DFT results

RbLiCl2 in P4/nmm, No. 129, neutral chlorine self-interstitial, 32-atom supercell
functional: r²SCAN
remark: doubtful: the result may have an error that comes from the set-up or the analysis
largest shift of a host atom: 2.392 Å

WMoO4 in C2/m, No. 12, indium dopant on a molybdenum site, site fraction 1/6
functional: r2SCAN+SOC
remark: doubtful: it includes the strain energy of another functional's geometry
substitution energy: 2.00 eV